Simulation summary

We ran r²SCAN on CaCo4As2 [P42/mnm] and found that its Co quadrupolar coupling constant C_Q (absolute value) is 28.4 MHz, its Co NQR frequency ν_NQR (highest line) is 6.07 MHz, its V_zz at the As nucleus is -7.26 ×10²¹ V/m², its As quadrupolar asymmetry parameter η_Q is 0.91, its As quadrupolar coupling constant C_Q (absolute value) is 54.6 MHz and its As NQR frequency ν_NQR (highest line) is 30.8 MHz.
We ran r2SCAN+rVV10 on BaSr2SiO [P4/mmm] and found that its Sr quadrupolar coupling constant C_Q (absolute value) is 66.8 MHz, its Sr NQR frequency ν_NQR (highest line) is 11.1 MHz, its V_zz at the Si nucleus is 1.69 ×10²¹ V/m², its Si quadrupolar asymmetry parameter η_Q is 0.00, its V_zz at the O nucleus is -2.21 ×10²¹ V/m² and its O quadrupolar asymmetry parameter η_Q is 0.00.
We ran r²SCAN on Co6AlGe [P4/mmm] and found that its Ge quadrupolar coupling constant C_Q (absolute value) is 3.29 MHz and its Ge NQR frequency ν_NQR (highest line) is 0.549 MHz.
When cubic CoMg2O4 [Fd-3m] is calculated with r2SCAN+U, the Co quadrupolar coupling constant C_Q (absolute value) is 2.08 MHz, the Co NQR frequency ν_NQR (highest line) is 0.409 MHz, the V_zz at the O nucleus is 5.46 ×10²¹ V/m², the O quadrupolar asymmetry parameter η_Q is 0.00, the O quadrupolar coupling constant C_Q (absolute value) is 3.38 MHz and the O NQR frequency ν_NQR (highest line) is 1.01 MHz.
We ran r²SCAN on rhombohedral MoZnMg2O6 [R3] and found that its Mo quadrupolar coupling constant C_Q (absolute value) is 4.50 MHz and its Mo NQR frequency ν_NQR (highest line) is 1.35 MHz.
When Ba3MnTa4O15 [P4/mbm] is calculated with r2SCAN+U, the Ta quadrupolar coupling constant C_Q (absolute value) is 475 MHz and the Ta NQR frequency ν_NQR (highest line) is 99.1 MHz.
When orthorhombic Zn2Ni8As [Immm] is calculated with r²SCAN, the As quadrupolar coupling constant C_Q (absolute value) is 79.1 MHz and the As NQR frequency ν_NQR (highest line) is 39.5 MHz.
We ran r2SCAN+rVV10 on tetragonal ScBiSe [P4/nmm] and found that its Sc quadrupolar coupling constant C_Q (absolute value) is 5.59 MHz, its Sc NQR frequency ν_NQR (highest line) is 1.20 MHz, its V_zz at the Se nucleus is -2.01 ×10²¹ V/m² and its Se quadrupolar asymmetry parameter η_Q is 0.00.
When monoclinic ZrMgLa2O6 [P21/c] is calculated with r²SCAN, the Mg quadrupolar coupling constant C_Q (absolute value) is 0.853 MHz, the Mg NQR frequency ν_NQR (highest line) is 0.228 MHz, the V_zz at the Zr nucleus is -1.88 ×10²¹ V/m², the Zr quadrupolar asymmetry parameter η_Q is 0.90, the Zr quadrupolar coupling constant C_Q (absolute value) is 8.01 MHz and the Zr NQR frequency ν_NQR (highest line) is 2.15 MHz.
We ran r2SCAN+rVV10 on triclinic C16H21NOTi [P-1] and found that its Ti quadrupolar coupling constant C_Q (absolute value) is 41.0 MHz, its Ti NQR frequency ν_NQR (highest line) is 8.70 MHz, its V_zz at the O nucleus is -16.4 ×10²¹ V/m², its O quadrupolar asymmetry parameter η_Q is 0.95, its O quadrupolar coupling constant C_Q (absolute value) is 10.1 MHz and its O NQR frequency ν_NQR (highest line) is 2.70 MHz.
When tetragonal ordered Hf0.5Zr0.5O2 [I41md] is calculated with r²SCAN, the Zr quadrupolar coupling constant C_Q (absolute value) is 25.6 MHz and the Zr NQR frequency ν_NQR (highest line) is 7.67 MHz.
When monoclinic TaCaSr2O6 [C2/m] is calculated with r²SCAN, the Ca quadrupolar coupling constant C_Q (absolute value) is 1.35 MHz, the Ca NQR frequency ν_NQR (highest line) is 0.282 MHz, the V_zz at the Ta nucleus is -4.99 ×10²¹ V/m², the Ta quadrupolar asymmetry parameter η_Q is 0.02, the Ta quadrupolar coupling constant C_Q (absolute value) is 382 MHz and the Ta NQR frequency ν_NQR (highest line) is 81.9 MHz.
We ran r²SCAN on tetragonal AlIn2Mg [P4mm] and found that its Al quadrupolar coupling constant C_Q (absolute value) is 1.38 MHz and its Al NQR frequency ν_NQR (highest line) is 0.413 MHz.
When tetragonal In2Pt9Ni [P4/mmm] is calculated with r²SCAN, the In quadrupolar coupling constant C_Q (absolute value) is 14.9 MHz and the In NQR frequency ν_NQR (highest line) is 2.44 MHz.
We ran r2SCAN+rVV10 on C12H16ClN3O2S [P-1] and found that its Cl quadrupolar coupling constant C_Q (absolute value) is 69.4 MHz and its Cl NQR frequency ν_NQR (highest line) is 34.8 MHz.
We ran r²SCAN on NbPt9Al2 [P4/mmm] and found that its Al quadrupolar coupling constant C_Q (absolute value) is 0.377 MHz and its Al NQR frequency ν_NQR (highest line) is 0.113 MHz.
When cubic VMgO2 [Fd-3m] is calculated with r2SCAN+U, the V quadrupolar coupling constant C_Q (absolute value) is 0.314 MHz, the V NQR frequency ν_NQR (highest line) is 0.067 MHz, the V_zz at the O nucleus is -0.31 ×10²¹ V/m², the O quadrupolar asymmetry parameter η_Q is 0.60, the O quadrupolar coupling constant C_Q (absolute value) is 0.193 MHz and the O NQR frequency ν_NQR (highest line) is 0.055 MHz.
We ran r2SCAN+U on tetragonal Mg30CuCaO32 [P4/mmm] and found that its Cu quadrupolar coupling constant C_Q (absolute value) is 118 MHz and its Cu NQR frequency ν_NQR (highest line) is 59.1 MHz.
We ran r²SCAN on hexagonal Nb3MgS6 [P6322] and found that its S quadrupolar coupling constant C_Q (absolute value) is 4.05 MHz and its S NQR frequency ν_NQR (highest line) is 2.24 MHz.
We ran r²SCAN on tetragonal Al2AuIr2NiTi2 [P-4m2] and found that its Ni quadrupolar coupling constant C_Q (absolute value) is 16.1 MHz, its Ni NQR frequency ν_NQR (highest line) is 8.03 MHz, its V_zz at the Al nucleus is 1.05 ×10²¹ V/m², its Al quadrupolar asymmetry parameter η_Q is 1, its Al quadrupolar coupling constant C_Q (absolute value) is 3.74 MHz and its Al NQR frequency ν_NQR (highest line) is 0.990 MHz.
When orthorhombic SnGaIn [Fmmm] is calculated with r²SCAN, the Ga quadrupolar coupling constant C_Q (absolute value) is 8.49 MHz, the Ga NQR frequency ν_NQR (highest line) is 4.48 MHz, the V_zz at the Sn nucleus is -2.34 ×10²¹ V/m² and the Sn quadrupolar asymmetry parameter η_Q is 0.72.
When orthorhombic GaPdSr [Pbcm] is calculated with r²SCAN, the Pd quadrupolar coupling constant C_Q (absolute value) is 158 MHz, the Pd NQR frequency ν_NQR (highest line) is 46.8 MHz, the V_zz at the Ga nucleus is -6.47 ×10²¹ V/m², the Ga quadrupolar asymmetry parameter η_Q is 0.29, the Ga quadrupolar coupling constant C_Q (absolute value) is 26.7 MHz and the Ga NQR frequency ν_NQR (highest line) is 13.6 MHz.
When SrHfO3 [R-3] is calculated with r²SCAN, the Hf quadrupolar coupling constant C_Q (absolute value) is 302 MHz, the Hf NQR frequency ν_NQR (highest line) is 64.7 MHz, the V_zz at the O nucleus is 0.97 ×10²¹ V/m², the O quadrupolar asymmetry parameter η_Q is 0.86, the O quadrupolar coupling constant C_Q (absolute value) is 0.601 MHz and the O NQR frequency ν_NQR (highest line) is 0.163 MHz.
When tetragonal TaLaN2S [P4mm] is calculated with r²SCAN, the Ta quadrupolar coupling constant C_Q (absolute value) is 3004 MHz, the Ta NQR frequency ν_NQR (highest line) is 644 MHz, the V_zz at the N nucleus is -1.97 ×10²¹ V/m², the N quadrupolar asymmetry parameter η_Q is 0.19, the N quadrupolar coupling constant C_Q (absolute value) is 0.973 MHz and the N NQR frequency ν_NQR (highest line) is 0.775 MHz.